Computed values

compound  case  theory  remark  in-plane (⊥ c) lattice thermal conductivity at room temperature [W/(m K)]  κph(300 K) along c [W/(m K)]
4H-SiC  Li_C, 4H, C k site, +1 charge state, off-center Li, resembling a vacancy–interstitial pair, free-carrier scattering neglected, defect concentration 1×10²⁰ cm⁻³  r2SCAN + T-matrix and Boltzmann transport  this method missed its lab check on dopants that give free carriers; the defect's scattering is probably a little low  145  132